1. Ca3Al2P4 (C2/c): HSE06 computed E_g 1.92 eV
2. Nb2PS2 (P63/mmc): r2SCAN+rVV10 volume per atom 17.7 Å³ per atom
3. AcThB4C2 (R-3m), (0001)-oriented surface: r2SCAN E_vac − E_F 2.60 eV
4. Cs3Cu2Cl5 (Pnma): derived from HSE06, and from the study of self-trapping (r2SCAN+rVV10, with the carrier's self-interaction removed) computed band-gap energy reduced by the depth of the small hole polaron level 2.94 eV
5. LiAs3O8 (C2/c), H_i defect: the study of a defect in DD-RSH-CAM (with r2SCAN+rVV10's lattice and size correction) DD-RSH-CAM formation energy of H_i⁺ at the VBM referenced to H2 gas -3.40 eV
6. TaNbO4 (C2/m): r2SCAN bulk modulus K 188 GPa
7. CaPdC3 (P6/mmm): r2SCAN ⟨γ⟩_Wulff 0.86 J m⁻², Wulff area fraction of the main facet family 59 %, flatness of the Wulff construction 4.4, elongation ratio of the Wulff shape 1, sphericity of the Wulff shape 0.67, 5 nm particle formation energy -0.132 eV per atom
8. Zn2SnSiAs4 (I-4): r2SCAN formation energy per atom -0.26 eV per atom
9. CaPoO3 (R-3): PBE0 net magnetic moment μ 0.00 μB/atom
10. Ta2HgC (P-3m1): r2SCAN net magnetic moment μ 0.00 μB/atom
11. NaW3C2N2 (R3m): r2SCAN volume per atom 10.7 Å³ per atom
12. NiRhBi4 (P21/c): r2SCAN+rVV10 net magnetic moment μ 0.00 μB/atom
13. RhPdIn2 (Fm-3m): r2SCAN computed E_g 0.00 eV
14. CdInAlGeP4 (I-4): r2SCAN rigidity modulus 41 GPa, elastic modulus (E) 105 GPa
15. Ca2HfTiO6 (P21/c), neutral V_O defect, O-rich chemical potentials: r2SCAN formation energy E_f 6.80 eV
16. Ca2GaPN4 (I-4): r2SCAN formation energy per atom -1.07 eV per atom
17. Pb9Bi8Te9 (Amm2), spin-restricted: r2SCAN+rVV10 ρ 8.67 g/cm^3, cohesive energy (E_coh) 3.04 eV per atom
18. CaTi3SiN2 (P4/nmm): r2SCAN (remark: the magnetic order is undecided) maximum on-site magnetic moment 0.09 Bohr magnetons, magnetization 0.04 T, abs(P(E_F)) 3 %, energy by which FM order is favored over the best competing order 0.0 meV per magnetic atom
19. CaBi2O4 (C2/m): r2SCAN+rVV10 formation energy per atom -1.90 eV per atom
20. Li24MgZn7P4 (P3m1), (0001)-oriented surface: r2SCAN (remark: on the first side of (0001), with the saddle 0.04 eV below the gas) kinetic barrier to dissociative adsorption of N2 gas with the r2SCAN meta-GGA 0.00 eV
21. KNaSb2S4 (C2): r2SCAN+rVV10 ρ 3.42 g/cm^3, formation energy with respect to competing phases 20 meV/atom, cohesive energy (E_coh) 3.32 eV per atom
22. NaNi17CuIn36Sn5 (P1): PBEsol ρ 8.41 g/cm^3, formation energy with respect to competing phases 16 meV/atom, density of states at the Fermi level 0.20 per eV per atom
23. Cs2Cu3Au3S4 (P-3m1), (11-21) surface: r2SCAN+rVV10 (remark: may be polar) γ_surf 0.64 J m⁻²
24. K16PdTi15S40 (P1), gap: own, wavelength: 589, thickness: 500: r2SCAN with independent particles and r2SCANh's gap, where absorption reaches 1 per μm E(α = 1 μm⁻¹) 1.37 eV
25. MnP-type RhGe, (011)-oriented surface, sites: 1: RPA, on RPBE's structures (remark: relaxed again to a b axis 6% longer than its try's) hydrogen adsorption energy in the random phase approximation -0.25 eV
26. Ca2TaSbO7 (P-4m2): HSE06 computed direct band gap 2.64 eV
27. Na2TeO4 (Pbam), (110)-oriented surface: r2SCAN γ_surf 0.66 J m⁻²
28. Ca2HgN2 (I4/mmm): r2SCAN+rVV10 formation energy per atom -0.73 eV per atom
29. NiSnGe2As4 (I-42m), (110)-oriented surface, spin-restricted: r2SCAN+rVV10 γ_surf 0.70 J m⁻²
30. Cs3Ir2Ge2 (I4/mmm), (001)-oriented surface: r2SCAN+rVV10 γ_surf 0.09 J m⁻²
31. TiTaCo3Ga (P3m1): r2SCAN volume per atom 13.1 Å³ per atom
32. AcCoSi (P213), (210)-oriented surface, spin-restricted: r2SCAN γ_surf 1.29 J m⁻²